First-principles data

When InAlPAs (Pmm2) (on the lattice of InGaPAs) is calculated with MACE-MPA-0 (machine-learned potential), the VRH shear modulus G is 30.86 GPa and the VRH Young's modulus is 80.45 GPa.
When SnHg2Se2Te (Immm) is calculated with PBE, the E_f is -0.20 eV per atom.
We ran LDA on ordered VS0.25Se1.75 (P3m1) and found that its computed energy gap is 0.00 eV.
We ran r²SCAN on Cs2CdNiF6 (P4/mmm) and found that its maximum local spin moment is 1.750 μB.
When Hf2Ti5N7 (Immm) (-3.6% biaxial strain in the (001) plane) is calculated with PBEsol, the mean atomic volume is 9.5 Å3/atom.
When ZrNbCSi (R3m) is calculated with PBEsol, the density is 6.300 g/cm³, the mean nearest-neighbour distance is 2.342 Å, the cell parameter a is 3.210 Å, the c is 19.87 Å and the avg. NN distance at the Zr site (3 neighbors) is 2.267 Å.
We ran MACE-MPA-0 (machine-learned potential) on Hg5Se4Te (I-4m2) (-2% uniaxial strain along [001]) and found that its mean atomic volume is 32.1 Å3/atom.
When aluminum monoxycarbide (P-6m2) is calculated with PBE, the cell parameter a is 3.474 Å, the c is 4.092 Å, the density is 3.184 g/cm³ and the mean nearest-neighbour distance is 2.006 Å. When Al2CO (wurtzite, P63mc) is measured, the density is 3.09 g/cm³ (X-ray density).